Calculated properties

When the ledge along [001] on the (110)-oriented surface of Ir (space group Fm-3m, no. 225) (mean for Ir atoms coordinated by 7 atoms within 3.25 Å, non-reconstructed (430) vicinal with single-height steps separating terraces of width 9.5 Å) is calculated with DFT (PBEsol), the outward displacement from the bulk position normal to the vicinal surface is -0.14 Å, the mean signed deviation of bond lengths from their bulk values is -2.6 % and the centroid of the occupied d-projected DOS with respect to EF is -3.00 eV.